Calculated properties

At the r²SCAN level, a P–H defect pair (P_Se–H_i) in 2H-WSe2 (2H polytype, at the measured lattice, charge 0) (remark: such values missed their lab check, which had only other elements) shows an initial-state W 4f binding-energy shift from the perfect crystal (mean over 3 atoms 2.9 Å from the defect's centre) of -0.17 eV, an initial-state Se 3d binding-energy shift from the perfect crystal (mean over 9 atoms 3.3 Å from the defect's centre) of 0.01 eV, an initial-state Se 3d binding-energy shift from the perfect crystal (one atom 3.8 Å from the defect's centre) of 0.01 eV, an initial-state W 4f binding-energy shift from the perfect crystal (one atom 4.4 Å from the defect's centre) of 0.02 eV and an initial-state Se 3d binding-energy shift from the perfect crystal (mean over 5 atoms 5.0 Å from the defect's centre) of -0.04 eV.